Calculated properties

Compound; Case; Method; Remark; Free-surface segregation energy from a substitutional site in bulk W (negative if bound) (solute at its most stable site on either fracture surface) [eV]
Zn impurity at the Sigma 3 (112) symmetric tilt boundary about [11̄0] in bcc W; Γ = 1/0.74 atoms/nm²; r2SCAN; not checked against measurements; -1.77